Crystal, Space group, Functional, Remark, Result
intermetallic LaY₄Ag, "P4/mmm, No. 123", SevenNet-0 (machine-learned potential), -, G_H 6.97 GPa; Young's modulus (Voigt–Reuss–Hill average) 19.83 GPa; elastic stiffness coefficient c11 56.30 GPa; elastic stiffness coefficient c12 39.97 GPa; elastic stiffness coefficient c13 35.38 GPa; elastic stiffness coefficient c33 51.23 GPa
Pb₃GeSe₄, "P4/mmm, No. 123", PBEsol, -, G_H 31.51 GPa; Young's modulus (Voigt–Reuss–Hill average) 79.42 GPa; elastic stiffness coefficient c11 96.62 GPa; elastic stiffness coefficient c12 58.85 GPa; elastic stiffness coefficient c13 11.16 GPa; elastic stiffness coefficient c33 141.6 GPa
Hg₃SSeTe, "Imm2, No. 44", PET-OMat-S (machine-learned potential), -, G_H 14.08 GPa; Young's modulus (Voigt–Reuss–Hill average) 37.85 GPa; Voigt-Reuss-Hill Poisson ratio ν_VRH 0.344; polycrystalline longitudinal elastic wave velocity v_l 2.827 km s⁻¹; polycrystalline shear wave velocity 1.380 km s⁻¹; Debye temperature from elastic constants 146.2 K
intermetallic PtAl₇, "C2/m, No. 12", PET-OMat-S (machine-learned potential), -, G_H 32.97 GPa; Young's modulus (Voigt–Reuss–Hill average) 87.95 GPa; Voigt-Reuss-Hill Poisson ratio ν_VRH 0.334; polycrystalline longitudinal elastic wave velocity v_l 5.113 km s⁻¹; polycrystalline shear wave velocity 2.553 km s⁻¹; Debye temperature from elastic constants 340.1 K
LiCaAs, P63/mmc, PET-OMat-S (machine-learned potential), -, G_H 37.22 GPa; Young's modulus (Voigt–Reuss–Hill average) 87.65 GPa; elastic stiffness coefficient c11 106.6 GPa; elastic stiffness coefficient c12 25.96 GPa; elastic stiffness coefficient c13 21.34 GPa; elastic stiffness coefficient c33 67.62 GPa
LaRu2GeSi, I4mm, PET-OMat-S (machine-learned potential), -, G_H 67.33 GPa; Young's modulus (Voigt–Reuss–Hill average) 170.2 GPa; elastic stiffness coefficient c11 229.1 GPa; elastic stiffness coefficient c12 102.0 GPa; elastic stiffness coefficient c13 72.69 GPa; elastic stiffness coefficient c33 156.3 GPa
KNaMgSiS₄, "I222, No. 23", PBEsol, doubtful: the cell is unstable against strain in DFT, G_H 11.81 GPa; Young's modulus (Voigt–Reuss–Hill average) 31.51 GPa; Voigt-Reuss-Hill Poisson ratio ν_VRH 0.334; polycrystalline longitudinal elastic wave velocity v_l 4.479 km s⁻¹; polycrystalline shear wave velocity 2.237 km s⁻¹; Debye temperature from elastic constants 269.4 K
indium gallium aluminum antimonide In₃GaAl₃Sb₇, "R3m, No. 160", PET-MAD-S 1.6 (machine-learned potential), -, G_H 23.76 GPa; Young's modulus (Voigt–Reuss–Hill average) 60.92 GPa; elastic stiffness coefficient c11 82.38 GPa; elastic stiffness coefficient c12 30.77 GPa; elastic stiffness coefficient c13 25.68 GPa; elastic stiffness coefficient c33 90.59 GPa
intermetallic VTaAl₆, "P4/mmm, No. 123", PBEsol, -, G_H 107.6 GPa; Young's modulus (Voigt–Reuss–Hill average) 254.2 GPa; elastic stiffness coefficient c11 250.3 GPa; elastic stiffness coefficient c12 100.4 GPa; elastic stiffness coefficient c13 53.44 GPa; elastic stiffness coefficient c33 281.7 GPa
intermetallic Ca₂PtPd, "P4/mmm, No. 123", PET-OMat-S (machine-learned potential), -, G_H 23.47 GPa; Young's modulus (Voigt–Reuss–Hill average) 62.59 GPa; elastic stiffness coefficient c11 93.35 GPa; elastic stiffness coefficient c12 57.89 GPa; elastic stiffness coefficient c13 49.06 GPa; elastic stiffness coefficient c33 73.64 GPa
Ca₃GeO₅, "P-43m, No. 215", rigid-ion Morse (force field), -, G_H 21.57 GPa; Young's modulus (Voigt–Reuss–Hill average) 60.08 GPa; elastic stiffness coefficient c11 107.8 GPa; elastic stiffness coefficient c12 85.65 GPa; elastic stiffness coefficient c44 33.60 GPa; Voigt-Reuss-Hill Poisson ratio ν_VRH 0.392
Cd₂Zn₂S₃Se, "P3m1, No. 156", PET-OMat-S (machine-learned potential), -, G_H 20.12 GPa; Young's modulus (Voigt–Reuss–Hill average) 53.83 GPa; elastic stiffness coefficient c11 79.84 GPa; elastic stiffness coefficient c12 40.76 GPa; elastic stiffness coefficient c13 37.50 GPa; elastic stiffness coefficient c33 110.1 GPa
Zn2HfSiO6, R3, SevenNet-l3i5+D3(BJ) (machine-learned potential), -, G_H 97.67 GPa; Young's modulus (Voigt–Reuss–Hill average) 254.9 GPa; elastic stiffness coefficient c11 390.2 GPa; elastic stiffness coefficient c12 175.3 GPa; elastic stiffness coefficient c13 145.5 GPa; elastic stiffness coefficient c33 281.7 GPa
Hg₅ZnSe₂Te₄, "P3m1, No. 156", Stillinger-Weber (force field), -, G_H 16.40 GPa; Young's modulus (Voigt–Reuss–Hill average) 44.07 GPa; elastic stiffness coefficient c11 72.42 GPa; elastic stiffness coefficient c12 36.72 GPa; elastic stiffness coefficient c13 33.19 GPa; elastic stiffness coefficient c33 71.52 GPa
Sr2AuO2Br, R-3m, PBEsol, -, G_H 17.77 GPa; Young's modulus (Voigt–Reuss–Hill average) 47.90 GPa; elastic stiffness coefficient c11 83.06 GPa; elastic stiffness coefficient c12 45.12 GPa; elastic stiffness coefficient c13 33.17 GPa
barium indate, "C2/m, No. 12", PBEsol, -, G_H 37.27 GPa; Young's modulus (Voigt–Reuss–Hill average) 96.46 GPa; Voigt-Reuss-Hill Poisson ratio ν_VRH 0.294; polycrystalline longitudinal elastic wave velocity v_l 4.473 km s⁻¹; polycrystalline shear wave velocity 2.415 km s⁻¹
Hg2CdSeTe2, Cm, PBEsol, -, G_H 14.12 GPa; Young's modulus (Voigt–Reuss–Hill average) 38.31 GPa; Voigt-Reuss-Hill Poisson ratio ν_VRH 0.356; polycrystalline longitudinal elastic wave velocity v_l 2.955 km s⁻¹; polycrystalline shear wave velocity 1.396 km s⁻¹; Debye temperature from elastic constants 146.7 K
magnesium aluminum selenide MgAl₂Se₄, "I-42m, No. 121", PBEsol, -, G_H 17.96 GPa; Young's modulus (Voigt–Reuss–Hill average) 46.65 GPa; elastic stiffness coefficient c11 59.30 GPa; elastic stiffness coefficient c12 46.04 GPa; elastic stiffness coefficient c13 24.76 GPa
Sc4FeRu3, Im-3m, MACE-MPA-0 (machine-learned potential), -, G_H 53.83 GPa; Young's modulus (Voigt–Reuss–Hill average) 142.3 GPa; frequency of the highest optical mode at Γ in the computed cell 217.8 cm-1; mixing energy relative to ScFe and ScRu in the Pm-3m structure -15.01 meV per atom; Voigt-Reuss-Hill Poisson ratio ν_VRH 0.322; polycrystalline longitudinal elastic wave velocity v_l 5.485 km s⁻¹
Cd₃Hg₂SeTe₄, "I-4m2, No. 119", PET-OMat-S+D3(BJ) (machine-learned potential), -, G_H 11.71 GPa; Young's modulus (Voigt–Reuss–Hill average) 32.03 GPa; elastic stiffness coefficient c11 61.71 GPa; elastic stiffness coefficient c12 24.21 GPa; elastic stiffness coefficient c13 36.05 GPa; elastic stiffness coefficient c33 48.45 GPa
intermetallic NbZr₃Ga₂, "Fmm2, No. 42", MACE-MPA-0 (machine-learned potential), -, G_H 44.77 GPa; Young's modulus (Voigt–Reuss–Hill average) 117.3 GPa; Voigt-Reuss-Hill Poisson ratio ν_VRH 0.311; polycrystalline longitudinal elastic wave velocity v_l 4.764 km s⁻¹; polycrystalline shear wave velocity 2.497 km s⁻¹; Debye temperature from elastic constants 308.9 K
intermetallic CuAu₃Ag₈, "C2/m, No. 12", EAM (force field), -, G_H 36.44 GPa; Young's modulus (Voigt–Reuss–Hill average) 99.43 GPa; frequency of the highest optical mode at Γ in the computed cell 181.3 cm-1; Voigt-Reuss-Hill Poisson ratio ν_VRH 0.364; polycrystalline longitudinal elastic wave velocity v_l 3.659 km s⁻¹; polycrystalline shear wave velocity 1.691 km s⁻¹
magnesium beryllium selenide Mg₃BeSe₄, "P-43m, No. 215", PET-OMAD-S (machine-learned potential), -, G_H 20.54 GPa; Young's modulus (Voigt–Reuss–Hill average) 54.44 GPa; frequency of the highest optical mode at Γ in the computed cell 437.3 cm-1; mixing energy relative to MgSe and BeSe in the F-43m structure 38.39 meV per atom; Voigt-Reuss-Hill Poisson ratio ν_VRH 0.325; polycrystalline longitudinal elastic wave velocity v_l 4.753 km s⁻¹
intermetallic LaGdGa₂Al₆, "Amm2, No. 38", PET-OMat-S (machine-learned potential), -, G_H 30.91 GPa; Young's modulus (Voigt–Reuss–Hill average) 80.96 GPa; frequency of the highest optical mode at Γ in the computed cell 359.6 cm-1; mixing energy relative to LaGaAl₃ and GdGaAl₃ in the I4mm structure 4.939 meV per atom; Voigt-Reuss-Hill Poisson ratio ν_VRH 0.310; polycrystalline longitudinal elastic wave velocity v_l 4.802 km s⁻¹
intermetallic TiNbWCu, "Pmmm, No. 47", MACE-MPA-0 (machine-learned potential), -, G_H 63.75 GPa; Young's modulus (Voigt–Reuss–Hill average) 170.6 GPa; Voigt-Reuss-Hill Poisson ratio ν_VRH 0.338; polycrystalline longitudinal elastic wave velocity v_l 5.004 km s⁻¹; polycrystalline shear wave velocity 2.475 km s⁻¹; Debye temperature from elastic constants 331.9 K
CoAl7, P2/m, MACE-MPA-0 (machine-learned potential), -, G_H 32.72 GPa; Young's modulus (Voigt–Reuss–Hill average) 87.90 GPa; Voigt-Reuss-Hill Poisson ratio ν_VRH 0.343; polycrystalline longitudinal elastic wave velocity v_l 6.339 km s⁻¹; polycrystalline shear wave velocity 3.098 km s⁻¹; Debye temperature from elastic constants 419.3 K
Sn₃GeSi, "R3m, No. 160", GFN1-xTB (tight binding), -, G_H 18.53 GPa; Young's modulus (Voigt–Reuss–Hill average) 50.68 GPa; elastic stiffness coefficient c11 92.11 GPa; elastic stiffness coefficient c12 60.77 GPa; elastic stiffness coefficient c13 42.05 GPa; elastic stiffness coefficient c33 100.8 GPa
InAlPSb, P2221, PBEsol, -, G_H 29.46 GPa; Young's modulus (Voigt–Reuss–Hill average) 75.90 GPa; Voigt-Reuss-Hill Poisson ratio ν_VRH 0.288; empirically estimated Vickers hardness 4.449 GPa; polycrystalline longitudinal elastic wave velocity v_l 4.673 km s⁻¹; polycrystalline shear wave velocity 2.550 km s⁻¹
intermetallic InZr₆Al, "P4/mmm, No. 123", PET-OMat-S (machine-learned potential), -, G_H 46.93 GPa; Young's modulus (Voigt–Reuss–Hill average) 120.5 GPa; elastic stiffness coefficient c11 135.9 GPa; elastic stiffness coefficient c12 74.74 GPa; elastic stiffness coefficient c13 71.13 GPa; elastic stiffness coefficient c33 131.5 GPa
SeAs₂O₆F₂, "P-3, No. 147", SevenNet-l3i5+D3(BJ) (machine-learned potential), -, G_H 18.60 GPa; Young's modulus (Voigt–Reuss–Hill average) 45.31 GPa; elastic stiffness coefficient c11 69.95 GPa; elastic stiffness coefficient c12 15.46 GPa; elastic stiffness coefficient c13 13.73 GPa; elastic stiffness coefficient c33 31.90 GPa
yttrium nickel gallium silicide Y₃NiGa₃Si₂, "P-62m, No. 189", SevenNet-0 (machine-learned potential), -, G_H 25.77 GPa; Young's modulus (Voigt–Reuss–Hill average) 69.90 GPa; elastic stiffness coefficient c11 99.87 GPa; elastic stiffness coefficient c12 68.01 GPa; elastic stiffness coefficient c13 64.77 GPa; elastic stiffness coefficient c33 141.1 GPa
ruthenium nickel platinum phosphide Ru₄NiPt₃P₄, "P-43m, No. 215", SevenNet-0 (machine-learned potential), -, G_H 48.32 GPa; Young's modulus (Voigt–Reuss–Hill average) 136.1 GPa; elastic stiffness coefficient c11 328.2 GPa; elastic stiffness coefficient c12 207.7 GPa; elastic stiffness coefficient c44 41.67 GPa; Voigt-Reuss-Hill Poisson ratio ν_VRH 0.408